Crystal & Theory & Remark & log10 of the forward reaction rate per site in s⁻¹ at unit coverages and 200 °C & log10 of the forward reaction rate per site in s⁻¹ at unit coverages and 300 °C & log10 of the forward reaction rate per site in s⁻¹ at unit coverages and 400 °C & lg(k_rev/s⁻¹) at 300 °C, site-normalised, unit coverages \\
\hline
surface reaction CH₃* + O* ⟶ CH₂* + OH* on the Pt(111) slab & harmonic transition-state theory on optB88-vdW//rev-vdW-DF2 & the same calculation in rev-vdW-DF2 missed its lab check on barriers & -2.8 & -0.2 & 1.6 & 2.3 \\